DFT-r2SCAN predicts that phosphorus impurity at the CSL Σ5 (310)[001] symmetric tilt boundary in fcc iridium (solute coverage of one atom per 0.94 nm²) (remark: only its sign was checked against measurements) has a Δ(2γ_int) per solute atom in the Rice-Wang model, solute in the as-cleaved position (negative = embrittling) of -1.70 eV and a change in the Griffith work of interfacial separation due to the solute (solute left at the site where cleavage finds it) of -0.29 J m⁻².
RPBE predicts that O at the Σ7 (0001) twist grain boundary in hcp Ru (one solute atom per 1.33 nm²) (remark: only its sign in r2SCAN was checked against measurements) has a Rice-Wang change in work of separation per solute atom, solute at its most stable site on either fracture surface (negative if embrittling) of -3.08 eV.
RPBE gives C at the Σ17 (410)[001] symmetric tilt grain boundary in fcc Cu (one solute atom per 0.79 nm²) (remark: only its sign in r2SCAN was checked against measurements) a Rice-Wang change in work of separation per solute atom, solute at its most stable site on either fracture surface (negative if embrittling) of -0.10 eV.
DFT-PBEsol gives ruthenium at the Σ9 (114)[1-10] symmetric tilt grain boundary in bcc molybdenum (solute coverage of one atom per 0.84 nm²) (remark: only its sign in r2SCAN was checked against measurements) a Rice-Wang change in work of separation per solute atom, solute at its most stable site on either fracture surface (negative if embrittling) of 0.18 eV.